Compound & Space group & System & Functional & Remark & Result \\
\hline
rock salt gallium arsenide & - & on the lattice of GaP & OFR2 & - & DOS within ~0.2 eV of E_F 0.480 states/eV per atom; mean magnitude of the group velocity on the Fermi surface 9.674 10⁵ m/s \\
Sc4Pd4SnPb & P4/mbm, #127 & - & MACE-MPA-0 (machine-learned potential) & - & V/N 19.7 Å3/atom \\
Ca3TiAl2O9 & P-3m1 & - & DFT (r2SCAN) & - & volumetric mass density 3.804 g/cm^3; ⟨d_NN⟩ 2.021 Å; length of lattice vector a 5.317 Å; lattice parameter c 6.526 Å; average of the 12 shortest interatomic distances from the Ca site 2.661 Å \\
ZrPt7 & I4/mmm, #139 & - & MACE-MPA-0 (machine-learned potential) & - & elastic constant C44 89.63 GPa; Poisson's ratio (Voigt–Reuss–Hill average) 0.351; polycrystalline longitudinal sound velocity 4.205 km s⁻¹; speed of sound (shear waves, polycrystal) 2.017 km s⁻¹; Debye temperature (elastic) 267.1 K \\
Mg4CdZnS6 & P2/m, #10 & at 4 GPa & hybrid DFT (HSE06) & - & maximum first-shell Mg–neighbour separation r_max 2.596 Å; volume change -4.340 % \\
AuInGeSe2S2 & C2 & -0.8% uniaxial strain along [100] & DFT (r2SCAN) & doubtful & directional harmonic mean hole mass ⟨1/m_h*⟩⁻¹ 1.299 mₑ \\
K2PuCl6 & C2/m, #12 & - & PET-OMat-S (machine-learned potential) & - & ΔH_f -2.09 eV atom⁻¹ \\
Ti2Ta5 & R-3m, #166 & on the lattice of Ti2Mo5 & DFT-PBEsol & - & DOS within ~0.2 eV of E_F 1.463 states/eV per atom \\
NpCuPO & P4/nmm & +2.4% uniaxial strain along [001], other dimensions held & PET-OMat-S (machine-learned potential) & - & total energy per atom referenced to zero strain 4.289 meV per atom; longitudinal stress in uniaxial tension (+) or compression (−) 3.959 GPa \\
TiNbRh6In4 & Cmmm & - & hybrid DFT (HSE06) & - & calculated E_g 0.00 eV \\
FeCoSi & P6_3/mmc, #194 & - & rev-vdW-DF2+SOC & - & net spin moment 0.75 μB/atom \\
Cu2TiSe2Te & Imm2, #44 & - & DFT-PBEsol & doubtful: the gap is so narrow that the bands may be inverted & electron effective mass 2.04 mₑ \\
MgLaCu2Sb2 & P-3m1, #164 & - & hybrid DFT (HSE06) & doubtful: it includes the strain energy of another functional's geometry & ΔH_f -0.62 eV atom⁻¹ \\
BaSiN2 & I-42d, #122 & - & MACE-MPA-0 (machine-learned potential) & - & compression modulus 120 GPa \\
C6H5ClN2 & P-1, #2 & - & r2SCAN+D3(BJ) & doubtful & directional harmonic mean hole mass ⟨1/m_h*⟩⁻¹ 4.039 mₑ \\
VPd6Au2 & C2/m & +3% shear strain between [001] and [010] & hybrid DFT (HSE06) & - & DOS within ~0.2 eV of E_F 0.374 states/eV per atom; spin polarization near E_F 20.55 %; largest single-site spin moment (m_max) 2.045 μB \\
VMoCr2C2 & Pm, #6 & - & SevenNet-l3i5 (machine-learned potential) & - & frequency of the lowest Γ-point optical mode (negative values denote imaginary frequencies) 97.87 1/cm \\
CsPdBr3 & P63/mmc & - & DFT-PBEsol & - & ΔH_f -1.00 eV atom⁻¹ \\
La5Ag4Si & P4/mmm, #123 & - & OFR2 & doubtful: it includes the strain energy of another functional's geometry & ΔH_f -0.32 eV atom⁻¹ \\
NaBaVF6 & P312, #149 & -1% biaxial strain in the (0001) plane & hybrid DFT (HSE06) & - & length of lattice vector a 5.582 Å; lattice parameter c 5.484 Å; volumetric mass density 3.650 g/cm^3; ⟨d_NN⟩ 2.057 Å; shortest F nearest-neighbour distance 1.948 Å; maximum first-shell F–neighbour separation r_max 1.948 Å \\
gallium vanadate (GaVO4) & C2/m, #12 & - & DFT-PBEsol & doubtful & electron effective mass 1.66 mₑ \\
Mg6SSeTe4 & P3m1, #156 & - & hybrid DFT (HSE06) & - & calculated E_g 2.67 eV \\
C7H4Cl2Se & P2_1/m, #11 & - & HSE06+D3(BJ) & doubtful & directional harmonic mean hole mass ⟨1/m_h*⟩⁻¹ 5.764 mₑ \\
YCrGa5 & P4/mmm, #123 & no spin & rMS-RPBEl & - & V/N 17.9 Å3/atom \\